| formula | space group | functional | superconducting temperature by isotropic Eliashberg theory [K] |
|---|---|---|---|
| LaCuSi₃ | I4mm, no. 107 | isotropic Eliashberg theory in PBEsol | 2.3 |
| 1T-cobalt ditelluride | - | isotropic Eliashberg theory in PBEsol | 0.7 |
| Li₂CaAl | Fm-3m, no. 225 | isotropic Eliashberg theory in PBEsol | 1.7 |
| Ra₃Mg₂Hg | P4/mmm, no. 123 | isotropic Eliashberg theory in PBEsol | 0.0 |
| HgCdPb3 | I4mm | isotropic Eliashberg theory in PBEsol | 3.6 |
| BaAu | Fm-3m, no. 225 | isotropic Eliashberg theory in PBEsol | 0.0 |
| Li2Cu3Be | P4/mmm | isotropic Eliashberg theory in PBEsol | 0.0 |
| SrYAl₂Si₂ | P6₃/mmc, no. 194 | isotropic Eliashberg theory in PBEsol | 0.0 |
| LaTcRuSi₂ | I-4m2, no. 119 | isotropic Eliashberg theory in PBEsol | 0.6 |
| TiMo₂C₂ | P-3m1, no. 164 | isotropic Eliashberg theory in PBEsol | 0.4 |
| Ta₂Nb | P-3m1, no. 164 | isotropic Eliashberg theory in PBEsol | 7.8 |
| SrPtC₃ | P6/mmm, no. 191 | isotropic Eliashberg theory in r2SCAN | 0.0 |